DFT results

Fr3TiTe3 (#12) / r2SCAN+rVV10 / average Bader charge of Fr: 0.76 e / average Bader charge of Ti: 1.36 e / average Bader charge of Te: -1.21 e
C11H9FN2O2 (#2) / r2SCAN+rVV10 / average Bader charge of C: 0.42 e / average Bader charge of H: 0.13 e / average Bader charge of O: -1.23 e / average Bader charge of N: -1.32 e / average Bader charge of F: -0.68 e
Ba3Pd3Zn (#63) / r2SCAN meta-GGA / average Bader charge of Ba: 1.11 e / average Bader charge of Pd: -1.09 e / average Bader charge of Zn: -0.08 e
K2Pa2NpSe6 (C2/m) / r2SCAN+rVV10 / average Bader charge of K: 0.81 e / average Bader charge of Pa: 2.00 e / average Bader charge of Np: 1.80 e / average Bader charge of Se: -1.24 e
Y2Pt4AlSi3 (#115) / r2SCAN meta-GGA / average Bader charge of Y: 1.82 e / average Bader charge of Pt: -2.03 e / average Bader charge of Al: 2.00 e / average Bader charge of Si: 0.82 e
Sc2ZrCo (#63) / r2SCAN meta-GGA / average Bader charge of Sc: 1.27 e / average Bader charge of Zr: -0.08 e / average Bader charge of Co: -2.46 e
Ag2Zn5Ga4 (#12) / r2SCAN meta-GGA / average Bader charge of Ag: -0.20 e / average Bader charge of Zn: 0.02 e / average Bader charge of Ga: 0.07 e
Sc2Pt3In (#164) / r2SCAN meta-GGA / average Bader charge of Sc: 1.69 e / average Bader charge of Pt: -1.36 e / average Bader charge of In: 0.69 e
IrPtIn2 (#123) / r2SCAN meta-GGA / average Bader charge of Ir: -0.93 e / average Bader charge of Pt: -0.83 e / average Bader charge of In: 0.88 e
NbVCl6 (#162) / r2SCAN+U+rVV10 / average Bader charge of Nb: 2.11 e / average Bader charge of V: 1.46 e / average Bader charge of Cl: -0.59 e
Na2TlNbBr8 (#2) / r2SCAN+rVV10 / average Bader charge of Na: 0.89 e / average Bader charge of Tl: 0.71 e / average Bader charge of Nb: 2.14 e / average Bader charge of Br: -0.58 e
Ca2Ag4Al5 (#71) / r2SCAN meta-GGA / average Bader charge of Ca: 1.39 e / average Bader charge of Ag: -1.26 e / average Bader charge of Al: 0.45 e
Ti5AlPb2 (#140) / r2SCAN meta-GGA / average Bader charge of Ti: 0.92 e / average Bader charge of Al: -1.27 e / average Bader charge of Pb: -1.66 e
Rb3TlBi2Se6 (C2/m) / r2SCAN+rVV10 / average Bader charge of Rb: 0.78 e / average Bader charge of Tl: 0.88 e / average Bader charge of Bi: 1.19 e / average Bader charge of Se: -0.93 e
La2NiPdSb2 (#187) / r2SCAN meta-GGA / average Bader charge of La: 1.59 e / average Bader charge of Ni: -0.50 e / average Bader charge of Pd: -0.87 e / average Bader charge of Sb: -0.90 e
Rh2AuIn2 (#127) / r2SCAN meta-GGA / average Bader charge of Rh: -0.56 e / average Bader charge of Au: -0.37 e / average Bader charge of In: 0.75 e
CaAu2Sb (#225) / r2SCAN meta-GGA / average Bader charge of Ca: 1.42 e / average Bader charge of Au: -0.77 e / average Bader charge of Sb: 0.12 e
La2Ni4Ga5 (#69) / r2SCAN meta-GGA / average Bader charge of La: 1.46 e / average Bader charge of Ni: -0.55 e / average Bader charge of Ga: -0.15 e
Li3CrO4 (P212121) / r2SCAN+U / average Bader charge of Li: 0.90 e / average Bader charge of Cr: 2.11 e / average Bader charge of O: -1.20 e
YAuSi2 (#63) / r2SCAN meta-GGA / average Bader charge of Y: 1.68 e / average Bader charge of Au: -0.92 e / average Bader charge of Si: -0.38 e
Na2CeHfSe4 (P2/m) / r2SCAN+rVV10 / average Bader charge of Na: 0.86 e / average Bader charge of Ce: 1.69 e / average Bader charge of Hf: 1.95 e / average Bader charge of Se: -1.34 e
MgZr2S4 (#10) / r2SCAN meta-GGA / average Bader charge of Mg: 1.70 e / average Bader charge of Zr: 1.92 e / average Bader charge of S: -1.38 e
Y10RuZn3 (#194) / r2SCAN meta-GGA / average Bader charge of Ru: -3.03 e / average Bader charge of Zn: -1.90 e
Sr5La3Mn4W4O24 (#1) / r2SCAN+U / average Bader charge of Sr: 1.63 e / average Bader charge of La: 2.15 e / average Bader charge of Mn: 1.55 e / average Bader charge of W: 2.90 e / average Bader charge of O: -1.35 e